| Compound | Space group | System | Theory | Result | observed |
|---|---|---|---|---|---|
| SnWO4 | C2/c, no. 15 | - | r2SCAN+rVV10 | formation energy -2.0 eV per atom | SnWO4 (phase not stated): formation enthalpy -1163 kJ/mol (298 K) |
| Bi2Te3(1 3 1) surface | Fddd, no. 70 | - | DFT-r2SCAN | surface energy 0.2 J/m² | - |
| SiTe2 | Fdd2, no. 43 | temperature: 900, bands: hse06, carriers: electrons, doping: 19 | strained cells' stresses (r2SCAN) | longitudinal modulus, as AMSET was given it 26 GPa | - |
| YGeSbTe4 | Cm, no. 8 | - | DFT-r2SCAN | density 5.42 g/cm³; energy above competing phases 38 meV/atom; cohesive energy 3.44 eV/atom | - |
| Zr6SiB11(30-34) surface | P-62m, no. 189 | - | DFT-r2SCAN | surface energy 2.5 J/m² | - |
| Na3Li3As2 | Cmce | temperature: 300 | Boltzmann equation in r2SCAN | mean lattice thermal conductivity in r2SCAN at 300 K 0.86 W/(m K); lattice thermal conductivity in its worst direction at 300 K by the Boltzmann equation in r2SCAN 0.84 W/(m K); ratio of the best direction's lattice thermal conductivity to the worst's at 300 K by the Boltzmann equation in r2SCAN 1.03; mean width of the phonons, as a share of their frequency, at 300 K by the Boltzmann equation in r2SCAN 5.90 %; share of the lattice thermal conductivity that is tunnelling between modes at 300 K by the Boltzmann equation in r2SCAN 46.00 % | - |
| Mg2B2O5 | P-1 | - | DFT-r2SCAN | formation energy -2.9 eV per atom | - |
| Ni3CoO4 | Pm-3m, no. 221 | - | r2SCAN+U | bulk modulus 207 GPa | - |